crystal & space group & system & measured & functional & remark & result \\
\hline
In2NaSr & Fm-3m, #225 & - & - & DFT (r2SCAN) & - & near-Fermi-level density of states (DOS, window half-width ≈ 0.2 eV) 0.449 states/eV per atom; avg. Fermi velocity v_F 9.018 10⁵ m/s \\
MnZn & Pm-3m, #221 & - & Mn0.50Zn0.50 (alloy, β1, CsCl type, Pm-3m): ordered moment 3.4 μB (for Mn, canted, total Mn moment, neutron diffraction) & DFT (LDA) & - & near-Fermi-level density of states (DOS, window half-width ≈ 0.2 eV) 0.656 states/eV per atom; spin polarization around the Fermi energy -58.57 %; largest local magnetic moment (spin contribution) 2.612 μ_B \\
GaAlS3 & Cm & on the lattice of GaAlSe3 & - & PBEsol+D3 & - & computed lowest direct bandgap 0.314 eV \\
Mg2O3Zn & P-3m1, #164 & - & - & PBEsol+D3 & - & reciprocal of the direction-averaged inverse hole effective mass 1.068 mₑ \\
NaH (sodium hydride) & Fm-3m, #225 & +2% biaxial strain in the (001) plane & - & PBE+D3(BJ) & doubtful & wavenumber of the lowest-lying optical phonon at the Brillouin zone centre (negative if imaginary) 511.3 cm⁻¹ \\
CdMg2Se8Sn5 & Pm, #6 & +1.6% biaxial strain in the (001) plane & - & rev-vdW-DF2 & - & volume per atom 28.3 Å³/atom \\
In5Sn & R32 & +1% biaxial strain in the (0001) plane & - & DFT (LDA) & doubtful: the k-mesh, or the interpolation on it, may be too coarse & near-Fermi-level density of states (DOS, window half-width ≈ 0.2 eV) 0.484 states/eV per atom \\
Cd3O8Sn3Zn2 & C2, #5 & - & - & HSE06@PBE & - & computed band-gap energy 1.35 eV \\
Al2As3In & P3m1, #156 & - & - & DFT (PBEsol) & - & volume per atom 24.6 Å³/atom \\
K3O8Ta & I-42m, #121 & +1.6% biaxial strain in the (001) plane, other dimensions held & - & PET-OMAD-S (machine-learned potential) & - & strain-induced change in total energy 2.516 meV per atom; average in-plane stress (tensile positive) 1.617 GPa \\
Cs2Ga2SO3 & R-3m & - & - & DFT (LDA) & - & bulk modulus B_0 71 GPa \\
GaIn3N6Sc2 & P4mm, #99 & - & - & SevenNet-0 (machine-learned potential) & - & enthalpy of formation -0.52 eV/atom \\
IrMn & P4/mmm & -2.4% biaxial strain in the (001) plane & - & SCAN & - & computed band-gap energy 0.00 eV \\
BC8 elemental tin & - & - & - & WC & - & near-Fermi-level density of states (DOS, window half-width ≈ 0.2 eV) 0.329 states/eV per atom \\
CoIn3Li4O8 & C2/m, #12 & - & - & PBE+U & - & cell parameter a 10.78 Å; lattice parameter b 6.389 Å; lattice parameter c 5.169 Å; lattice parameter β (conventional cell) 104.7 ° \\
Pb2GeSiO8 & I-4 & - & - & SevenNet-l3i5 (machine-learned potential) & without LO-TO splitting & highest Γ-point phonon frequency 807 cm⁻¹ \\